{"compound": "SnGeO4", "space_group": "Pmmm, No. 47", "system": "substitutional Bi on the Sn site (BiSn) (site 2 of 2), on 1 of 6 sublattice sites", "method": "LDA", "theoretical gap between filled and empty levels [eV]": 0.000}